Simulation summary

[DFT (r2SCAN)] InAlTe2 in R3m, (11-20) surface, 8.1 Å film: valence band maximum below the vacuum level = 5.1 eV
[DFT (r2SCAN)] (101̄0)-oriented Pb₅CdS₆ surface in P3̄m1, 10.7 Å film: valence band maximum below the vacuum level = 5.0 eV
[MS0] (112̄0)-oriented KTlAu₂Te₂ surface in P3̄m1, 4.7 Å film: valence band maximum below the vacuum level = 4.1 eV
[hybrid DFT (HSE06)] (100)-oriented KTlSe₂ surface in I4/mcm, 12.0 Å film: valence band maximum below the vacuum level = 6.2 eV